Simulation summary

Within GGA-PBEsol, a neutral O monovacancy (site 2 of 2) in ordered Hf0.5Zr0.5GeO4 (space group C2) (24-atom cell, from the pure elements) (remark: doubtful: it relaxed to a cell whose proportions differ from the given one's by over 8%) is found to have a ΔEf of 4.09 eV.
A neutral Ge vacancy (site 4 of 4) in Sn2Ge7Si7 (space group C2) (32-atom cell, from the pure elements) was studied in r2SCAN+rVV10 (remark: doubtful: it includes the strain energy of another functional's geometry), where its ΔEf equals 2.48 eV.